DFT results

We ran r²SCAN+rVV10 on UZr2S6 (space group P-31m) and found that its E_vac − E_CBM (monolayer) is 5.14 eV, its layer thickness between outermost atomic planes is 2.84 Å, its layer strain upon isolation from the bulk is 0.0 %, its d_interlayer (bulk) is 5.83 Å and its minimum interlayer atom–atom distance is 3.61 Å.